Simulation summary

Q: What does r²SCAN give for Rb2C3O3N3H (space group No. 63)?
A: The electrons per atom (filled shells, N 2p) is 3.9, the band centre from the valence band top (filled shells, N 2p) is -3.68 eV, the electrons per atom (filled shells, H 1s) is 0.5 and the band centre from the valence band top (filled shells, H 1s) is -8.03 eV.

Q: What does r²SCAN give for Pt6ZnBi (space group No. 123)?
A: The electrons per atom (filled shells, Bi 6p) is 2.9 and the band centre from the Fermi level (filled shells, Bi 6p) is -5.52 eV.

Q: What does r²SCAN give for La6CoPd2 (space group No. 14)?
A: The electrons per atom (filled shells, La 5d) is 2.2, the band centre from the Fermi level (filled shells, La 5d) is -1.51 eV, the electrons per atom (filled shells, La 4f) is 0.1, the band centre from the Fermi level (filled shells, La 4f) is -1.57 eV, the electrons per atom (filled shells, Co 3d) is 7.9 and the band centre from the Fermi level (filled shells, Co 3d) is -1.90 eV.

Task: estimate the r²SCAN result for Ni2HfSi (space group No. 194).
Answer: electrons per atom (filled shells, Ni 3d) 8.8, band centre from the Fermi level (filled shells, Ni 3d) -2.70 eV, electrons per atom (filled shells, Hf 5d) 3.1, band centre from the Fermi level (filled shells, Hf 5d) -3.10 eV, electrons per atom (filled shells, Si 3p) 3.2 and band centre from the Fermi level (filled shells, Si 3p) -4.20 eV

Q: What does r²SCAN give for CaCuZn3 (space group No. 63)?
A: The electrons per atom (filled shells, Cu 3d) is 9.8, the band centre from the Fermi level (filled shells, Cu 3d) is -3.15 eV, the electrons per atom (filled shells, Zn 3d) is 10 and the band centre from the Fermi level (filled shells, Zn 3d) is -7.47 eV.

Task: estimate the r²SCAN+rVV10 result for Cs6NiSi2S8 (space group P-1).
Answer: electrons per atom (filled shells, Cs 5p) 6.0, band centre from the valence band top (filled shells, Cs 5p) -8.59 eV, electrons per atom (filled shells, Ni 3d) 8.7, band centre from the valence band top (filled shells, Ni 3d) -0.95 eV, electrons per atom (filled shells, Si 3p) 2.2 and electrons per atom (filled shells, S 3p) 5.0

Task: estimate the r²SCAN result for Zr4Co7Ga6 (space group Im-3m).
Answer: electrons per atom (filled shells, Zr 4d) 3.2, band centre from the Fermi level (filled shells, Zr 4d) -2.24 eV, electrons per atom (filled shells, Co 3d) 7.8, band centre from the Fermi level (filled shells, Co 3d) -2.05 eV, electrons per atom (filled shells, Ga 4s) 1.2 and band centre from the Fermi level (filled shells, Ga 4s) -6.75 eV

Task: estimate the r²SCAN+rVV10 result for RbAgAu2S2 (space group No. 12).
Answer: electrons per atom (filled shells, S 3p) 4.8 and band centre from the valence band top (filled shells, S 3p) -3.50 eV

Q: What does r²SCAN+rVV10 give for K2NdPmTe4 (space group No. 10)?
A: The electrons per atom (filled shells, K 3p) is 6.0, the band centre from the valence band top (filled shells, K 3p) is -13.64 eV, the electrons per atom (filled shells, Nd 5d) is 1.9, the electrons per atom (filled shells, Pm 5d) is 1.9, the electrons per atom (filled shells, Te 5s) is 1.7 and the band centre from the valence band top (filled shells, Te 5s) is -9.98 eV.

Task: estimate the r²SCAN result for PrRhSn (space group P-62m).
Answer: electrons per atom (filled shells, Pr 5d) 2.2, band centre from the Fermi level (filled shells, Pr 5d) -2.24 eV, electrons per atom (filled shells, Rh 4d) 8.4, band centre from the Fermi level (filled shells, Rh 4d) -2.20 eV, electrons per atom (filled shells, Sn 5s) 1.3 and band centre from the Fermi level (filled shells, Sn 5s) -7.59 eV

Task: estimate the r²SCAN result for NaBeCrSe3 (space group Cmcm).
Answer: electrons per atom (filled shells, Cr 3d) 4.7, band centre from the valence band top (filled shells, Cr 3d) -2.06 eV, electrons per atom (filled shells, Se 4p) 4.7 and band centre from the valence band top (filled shells, Se 4p) -2.57 eV

Q: What does r²SCAN give for Mn2RhPd (space group No. 65)?
A: The electrons per atom (filled shells, Mn 3d) is 5.5, the band centre from the Fermi level (filled shells, Mn 3d) is -3.04 eV, the electrons per atom (filled shells, Rh 4d) is 8.5, the band centre from the Fermi level (filled shells, Rh 4d) is -2.24 eV, the electrons per atom (filled shells, Pd 4d) is 9.4 and the band centre from the Fermi level (filled shells, Pd 4d) is -3.20 eV.

Task: estimate the r²SCAN result for Ba2Pt3Ge5 (space group No. 72).
Answer: electrons per atom (filled shells, Ge 4p) 2.9 and band centre from the Fermi level (filled shells, Ge 4p) -3.36 eV

Task: estimate the r²SCAN result for Ac2(CN2)NCl (space group Cmmm).
Answer: electrons per atom (filled shells, N 2p) 3.8, band centre from the valence band top (filled shells, N 2p) -3.20 eV, electrons per atom (filled shells, Cl 3p) 5.4 and band centre from the valence band top (filled shells, Cl 3p) -4.20 eV

Task: estimate the r²SCAN result for Y5GeSi2 (space group No. 140).
Answer: electrons per atom (filled shells, Si 3p) 3.1 and band centre from the Fermi level (filled shells, Si 3p) -2.49 eV

Q: What does r²SCAN+rVV10 give for Ca8Bi5As (space group No. 82)?
A: The electrons per atom (filled shells, Bi 6s) is 1.8, the band centre from the Fermi level (filled shells, Bi 6s) is -10.03 eV, the electrons per atom (filled shells, Bi 6p) is 4.7, the band centre from the Fermi level (filled shells, Bi 6p) is -1.40 eV, the electrons per atom (filled shells, As 4s) is 1.8 and the band centre from the Fermi level (filled shells, As 4s) is -9.58 eV.

Task: estimate the r²SCAN+rVV10 result for Sc4SnTe3 (space group No. 139).
Answer: electrons per atom (filled shells, Te 5s) 1.7, band centre from the Fermi level (filled shells, Te 5s) -12.80 eV, electrons per atom (filled shells, Te 5p) 4.7 and band centre from the Fermi level (filled shells, Te 5p) -4.46 eV

Task: estimate the r²SCAN+rVV10 result for Cd5TeSe4 (space group No. 156).
Answer: electrons per atom (filled shells, Cd 4d) 10, band centre from the valence band top (filled shells, Cd 4d) -8.52 eV, electrons per atom (filled shells, Te 5s) 1.9, band centre from the valence band top (filled shells, Te 5s) -10.94 eV, electrons per atom (filled shells, Te 5p) 5.1 and band centre from the valence band top (filled shells, Te 5p) -2.13 eV

Task: estimate the r²SCAN result for Rb2AcF6 (space group No. 71).
Answer: electrons per atom (filled shells, F 2p) 5.6 and band centre from the Fermi level (filled shells, F 2p) -0.98 eV

Q: What does r²SCAN give for BaAg12 (space group I4/mmm)?
A: The electrons per atom (filled shells, Ba 5p) is 6.0, the band centre from the Fermi level (filled shells, Ba 5p) is -13.91 eV, the electrons per atom (filled shells, Ag 4d) is 9.9 and the band centre from the Fermi level (filled shells, Ag 4d) is -4.76 eV.

Q: What does r²SCAN give for Sm3Ru2Ge2 (space group Pbcm)?
A: The electrons per atom (filled shells, Sm 5d) is 2.1, the band centre from the Fermi level (filled shells, Sm 5d) is -2.18 eV, the electrons per atom (filled shells, Ru 4d) is 7.5, the band centre from the Fermi level (filled shells, Ru 4d) is -1.97 eV, the electrons per atom (filled shells, Ge 4s) is 1.3 and the band centre from the Fermi level (filled shells, Ge 4s) is -8.78 eV.

Q: What does r²SCAN give for Sc3Pd2 (space group No. 127)?
A: The electrons per atom (filled shells, Sc 3d) is 1.7, the band centre from the Fermi level (filled shells, Sc 3d) is -1.92 eV, the electrons per atom (filled shells, Pd 4d) is 9.3 and the band centre from the Fermi level (filled shells, Pd 4d) is -3.82 eV.

Task: estimate the r²SCAN result for Pd8AgGe2 (space group No. 71).
Answer: electrons per atom (filled shells, Ge 4p) 2.6 and band centre from the Fermi level (filled shells, Ge 4p) -4.29 eV

Q: What does r²SCAN give for K3NaCd2F9 (space group No. 164)?
A: The electrons per atom (filled shells, K 3p) is 6.0, the band centre from the Fermi level (filled shells, K 3p) is -10.77 eV, the electrons per atom (filled shells, Cd 4d) is 9.8, the band centre from the Fermi level (filled shells, Cd 4d) is -5.55 eV, the electrons per atom (filled shells, F 2p) is 5.7 and the band centre from the Fermi level (filled shells, F 2p) is -1.82 eV.

Task: estimate the r²SCAN+U result for ZnNiFeO(PO4)2 (space group Pnma).
Answer: electrons per atom (filled shells, Zn 3d) 10, band centre from the valence band top (filled shells, Zn 3d) -5.03 eV, electrons per atom (filled shells, Ni 3d) 8.1, band centre from the valence band top (filled shells, Ni 3d) -3.16 eV, electrons per atom (filled shells, Fe 3d) 5.6 and band centre from the valence band top (filled shells, Fe 3d) -5.84 eV

Task: estimate the r²SCAN+rVV10 result for Ba6P2NS (space group No. 14).
Answer: electrons per atom (filled shells, Ba 5p) 6.0, band centre from the Fermi level (filled shells, Ba 5p) -14.18 eV, electrons per atom (filled shells, P 3p) 4.8, band centre from the Fermi level (filled shells, P 3p) -2.12 eV, electrons per atom (filled shells, N 2p) 4.8 and band centre from the Fermi level (filled shells, N 2p) -1.85 eV

Q: What does r²SCAN give for Ba2Y3Sn4 (space group No. 14)?
A: The electrons per atom (filled shells, Sn 5p) is 3.5 and the band centre from the Fermi level (filled shells, Sn 5p) is -1.88 eV.

Q: What does r²SCAN+rVV10 give for AuMo6Te6 (space group No. 5)?
A: The electrons per atom (filled shells, Au 5d) is 9.7, the band centre from the Fermi level (filled shells, Au 5d) is -4.27 eV, the electrons per atom (filled shells, Mo 4d) is 5.2, the band centre from the Fermi level (filled shells, Mo 4d) is -2.33 eV, the electrons per atom (filled shells, Te 5s) is 1.8 and the band centre from the Fermi level (filled shells, Te 5s) is -11.23 eV.

Q: What does r²SCAN give for Pt6In2H (space group No. 225)?
A: The electrons per atom (filled shells, Pt 5d) is 9.0, the band centre from the Fermi level (filled shells, Pt 5d) is -3.14 eV, the electrons per atom (filled shells, In 5s) is 1.2, the band centre from the Fermi level (filled shells, In 5s) is -6.30 eV, the electrons per atom (filled shells, In 5p) is 2.0 and the band centre from the Fermi level (filled shells, In 5p) is -4.65 eV.

Task: estimate the r²SCAN result for CaLa2Mg5 (space group No. 139).
Answer: electrons per atom (filled shells, La 5d) 2.9, band centre from the Fermi level (filled shells, La 5d) -1.05 eV, electrons per atom (filled shells, La 4f) 0.1 and band centre from the Fermi level (filled shells, La 4f) -0.58 eV

Q: What does r²SCAN give for TaMn3Ni12 (space group P4/mmm)?
A: The electrons per atom (filled shells, Ta 5d) is 4.1, the band centre from the Fermi level (filled shells, Ta 5d) is -3.72 eV, the electrons per atom (filled shells, Mn 3d) is 5.7, the band centre from the Fermi level (filled shells, Mn 3d) is -2.63 eV, the electrons per atom (filled shells, Ni 3d) is 8.8 and the band centre from the Fermi level (filled shells, Ni 3d) is -2.21 eV.

Q: What does r²SCAN give for SrIr6SiAs3 (space group No. 187)?
A: The electrons per atom (filled shells, As 4p) is 3.5 and the band centre from the Fermi level (filled shells, As 4p) is -5.37 eV.